## Pd4Cu2InSn intermetallic (Cmmm)
RPA@r2SCAN results
ΔE_mix vs. I4/mmm Pd2CuIn and I4/mmm Pd2CuSn: -2.863 meV atom⁻¹